Computed values

Ag8 K1 Rb1 Se3 Te3 [No. 25]
functional: PBEsol
mean bond length at the Rb site for 4-fold coordination: 3.478 angstrom